Crystal & Symmetry & Case & Functional & Remark & Result \\
\hline
Tl2PdF3Br & No. 38 & under +4.5% shear between [001] and [100] & GLLB-SC & - & directionally averaged hole effective mass (harmonic mean) 1.343 m0 \\
NiB & Cmcm & - & HSE06 hybrid DFT & - & average DOS within approximately ±0.2 eV of the Fermi level 0.191 states/eV per atom; mean carrier speed at the Fermi energy 6.476 10⁵ m/s \\
ordered Cd0.5Hg0.5Se & No. 123 & - & HSE06 hybrid DFT & - & average DOS within approximately ±0.4 eV of the Fermi level 0.218 states/eV per atom \\
ordered Cs2AgAs0.5Sb0.5 & No. 38 & - & r2SCAN meta-GGA & - & ΔEf -0.50 eV per atom \\
Cd2Ge3O8 & No. 12 & +1.2% [100] uniaxial strain & r2SCAN meta-GGA & doubtful & directionally averaged hole effective mass (harmonic mean) 1.894 m0 \\
PbTiAs2O8 & P-3 & on the lattice of BaTiAs2O8 & HSE06 hybrid DFT & - & calculated minimum vertical band gap 4.488 eV; optical transition energy (median) 7.903 eV \\
Sn3Pb3C4Ge2 & No. 25 & -1% [100] uniaxial strain & WC & - & average DOS within approximately ±0.4 eV of the Fermi level 0.157 states/eV per atom \\
AgInSe2 & No. 84 & - & r2SCAN meta-GGA & - & me* 0.41 m0 \\